Computed values

Al2Fe2PtRhTi2 (space group P-4m2, #115) / r2SCAN / net spin magnetisation including spin-orbit coupling 0.27 μB per formula unit
AlMg2Pd2 (space group Immm, #71) / r2SCAN / imaginary part of the dielectric constant due to interband transitions at 3 eV 10 / imaginary part of the dielectric constant due to interband transitions at 5 eV 4.5